First-principles data

The (N(O)–Li(i)) defect complex in OZn (charge +1, spin 1/2, about Cs symmetry) was studied in r2SCAN on HSE06 geometries, where its summed spin population Σρ(Li) equals 0.00 electrons, its summed spin population Σρ(N) equals 0.67 electrons, its summed spin population Σρ(O) equals 0.21 electrons and its summed spin population Σρ(Zn) equals 0.13 electrons.
Within HSE06 (partly with r2SCAN force constants) + T-matrix and Boltzmann transport, Cd(Ga) in beta-Ga2O3 (space group C2/m, no. 12) (octahedral Ga site, charge -1, no free-carrier scattering, averaged over directions) (remark: the same calculation in r2SCAN missed its lab check on dopants that give free carriers; the defect's scattering is probably a little low) is found to have a lattice thermal conductivity at room temperature for a defect concentration of 1 × 10¹⁷ cm⁻³ of 16.2 W/(m K), a κph (T = 300 K, n_def = 1 × 10¹⁸ cm⁻³) of 16.2 W/(m K), a lattice thermal conductivity (LTC) with 1 × 10^19 defects/cm^3 at room temperature of 15.9 W/(m K), a κ_latt(300 K) at a defect concentration of 1×10²⁰ cm⁻³ of 13.7 W/(m K) and a lattice thermal conductivity at room temperature for a defect concentration of 1 × 10²¹ cm⁻³ of 8.52 W/(m K).